With r2SCAN+rVV10, we obtain for TaVSSe₃ (space group P3m1) (remark: doubtful) a formation energy from the elements of -0.96 eV/atom.

With DFT-PBEsol, we obtain for ZrRuCo4 (space group F-43m) a formation energy from the elements of -0.16 eV/atom.

Calculations on NiVGe (space group I4/mmm) with SCAN (remark: doubtful: it includes the strain energy of another functional's geometry) yield a formation energy from the elements of -0.25 eV/atom.

Calculations on O₂ClF (space group Cc) with PBEsol+D3 yield a formation energy from the elements of -0.34 eV/atom.

With DFT (LDA), we obtain for CdPb₃SSe₃ (space group Immm) (Imm2 site ordering, fraction of unlike pairs = 42%) (remark: doubtful: it includes the strain energy of another functional's geometry) a formation energy from the elements of -0.48 eV/atom.

With DFT-r2SCAN, we obtain for Sc₄Bi₃Se (space group Cmmm) (Immm site ordering, fraction of unlike pairs = 42%) a formation energy from the elements of -1.07 eV/atom.

With DFT-HSE06, we obtain for Sc₄GaSeS₂ (space group P2/m) a formation energy from the elements of -1.62 eV/atom.

Calculations on CoCu₄Al₂ (space group R3̄m) with DFT-r2SCAN (remark: doubtful: it includes the strain energy of another functional's geometry) yield a formation energy from the elements of -0.07 eV/atom.

Calculations on CoCuAl (space group P3m1) with PET-OMat-S (machine-learned potential) yield a formation energy from the elements of 0.01 eV/atom.

With PBEsol+D3(BJ), we obtain for Cd₃PbSeTe₃ (space group P3m1) (remark: doubtful: it includes the strain energy of another functional's geometry) a formation energy from the elements of -0.21 eV/atom.

With r2SCAN+D3(BJ), we obtain for Hf₃Pt₂S₇Se₃ (space group P3m1) a formation energy from the elements of -1.25 eV/atom.

With SCAN+rVV10, we obtain for Li₂PbGeS₃Se (space group Cc) (remark: doubtful: it includes the strain energy of another functional's geometry) a formation energy from the elements of -0.93 eV/atom.

Calculations on SbGa₃Se₆ (space group P2₁/m) with PET-OMat-S+D3(BJ) (machine-learned potential) yield a formation energy from the elements of -0.41 eV/atom.

Calculations on Li₃MgV₂Pd₁₈ (space group I4mm) with SevenNet-0 (machine-learned potential) yield a formation energy from the elements of -0.33 eV/atom.

With DFT-r2SCAN, we obtain for Hf₂VCr₂N₅ (space group R3m) (remark: doubtful: it includes the strain energy of another functional's geometry) a formation energy from the elements of -1.33 eV/atom.

With DFT-HSE06, we obtain for LiScRhSb (space group F-43m) a formation energy from the elements of -1.07 eV/atom.

Calculations on ScGa2InN4 (space group Pmm2) with RPA@r2SCAN yield a formation energy from the elements of -0.67 eV/atom.

Calculations on CO2 (space group Pa-3) with TM (remark: doubtful: it includes the strain energy of another functional's geometry) yield a formation energy from the elements of -1.31 eV/atom.

With revTPSS, we obtain for ZrVSi₂O₇ (space group C2) (spin-polarized, FM) (remark: doubtful: it includes the strain energy of another functional's geometry) a formation energy from the elements of -2.76 eV/atom.

With SevenNet-l3i5+D3(BJ) (machine-learned potential), we obtain for Zn₃Be₂S₄Se (space group I4̄m2) a formation energy from the elements of -0.90 eV/atom.

Calculations on Sc₃Ni₂Al (space group P4/mmm) with DFT-PBEsol yield a formation energy from the elements of -0.49 eV/atom.

Calculations on Pt4SiGe (space group Pmn21) with DFT-r2SCAN yield a formation energy from the elements of -0.50 eV/atom.

With DFT-r2SCAN, we obtain for Mn₅In (space group Cmmm) (remark: doubtful: it relaxed to a cell whose proportions differ from the given one's by over 8%) a formation energy from the elements of 0.05 eV/atom.

Calculations on ZrTaCSn (space group P3m1) (P3m1 order with 17% unlike pairs) with MACE-MPA-0 (machine-learned potential) yield a formation energy from the elements of -0.62 eV/atom.

Calculations on NiRuF₆ (space group P312) with DFT (LDA) (remark: doubtful: it includes the strain energy of another functional's geometry) yield a formation energy from the elements of -1.95 eV/atom.

With rev-vdW-DF2, we obtain for Y₂Pt₅Si₂ (space group P4/mmm) a formation energy from the elements of -1.10 eV/atom.

With DFT (LDA), we obtain for YIn₂AlN₄ (space group P4/mmm) (remark: doubtful: it includes the strain energy of another functional's geometry) a formation energy from the elements of -0.66 eV/atom.

With r2SCAN+D4, we obtain for C₄Br₂F₆Te (space group C2/c) a formation energy from the elements of -0.88 eV/atom.

Calculations on Mn₂Ti₃GaS₈ (space group R3̄m) with DFT-PBEsol (remark: not the ground state) yield a formation energy from the elements of -1.05 eV/atom.

Calculations on C6H2F2N2O (space group P212121) with r2SCAN+rVV10 (remark: doubtful: it includes the strain energy of another functional's geometry) yield a formation energy from the elements of -0.19 eV/atom.

With DFT-r2SCAN, we obtain for Ge₁₀SiC (space group Cm) a formation energy from the elements of 0.22 eV/atom.

Calculations on CoAu5In2Bi2 (space group P3m1) with MACE-MPA-0 (machine-learned potential) yield a formation energy from the elements of 0.01 eV/atom.